corundum (aluminum(III) oxide), Ca(Al)-Cuᵢ pair, minimum-energy configuration at every charge state | r2SCAN (remark: the supercell may bias an open shell's anisotropy; not checked against measurements) | slope of the formation energy with tensile biaxial strain in the (001) plane (charge +1, Fermi level at the valence band top) -426 meV/% | slope of the formation energy with tensile strain under uniaxial stress along [100] (charge +1, Fermi level at the valence band top, minimum over orientations) -158 meV/% | slope of the formation energy with tensile strain under uniaxial stress along [100] (charge +1, Fermi level at the valence band top, maximum over orientations) -137 meV/%